Computed values

Crystal & Symmetry & Method & Average distance between Mo and its 12 nearest neighbours [Å] \\
\hline
TaMo2Cu6Al3 & Cmmm & r2SCAN meta-GGA & 2.736 \\